DFT results

## pyrite-type ZnO<sub>2</sub>
r2SCAN results
modulus of rigidity (G): 72 GPa
E: 188 GPa

## potassium zinc tin selenide K<sub>2</sub>ZnSnSe<sub>4</sub> (space group I-42m, #121)
r2SCAN results
modulus of rigidity (G): 16 GPa
E: 39 GPa

## gray tin (Sn)
r2SCAN+rVV10 results
modulus of rigidity (G): 26 GPa
E: 65 GPa
experiment: Sn (body-centred tetragonal, I41/amd): Young's modulus = 55 GPa; Sn (β, I41/amd): shear modulus = 18 GPa

## ZrTaN2 (space group P4/mmm)
r2SCAN results
modulus of rigidity (G): 149 GPa
E: 384 GPa

## calcium cobalt phosphide Ca<sub>2</sub>Co<sub>12</sub>P<sub>7</sub> (space group P-6, #174)
r2SCAN results
modulus of rigidity (G): 110 GPa
E: 275 GPa

## sodium gallium oxide Na<sub>2</sub>Ga<sub>4</sub>O<sub>7</sub> (space group P-31m, #162)
r2SCAN+rVV10 results
modulus of rigidity (G): 64 GPa
E: 167 GPa

## LiMn<sub>2</sub>Al<sub>8</sub> intermetallic (space group Cm, #8)
r2SCAN results
modulus of rigidity (G): 57 GPa
E: 140 GPa

## FeIr<sub>5</sub> intermetallic (space group Cmmm, #65)
r2SCAN results
modulus of rigidity (G): 191 GPa
E: 479 GPa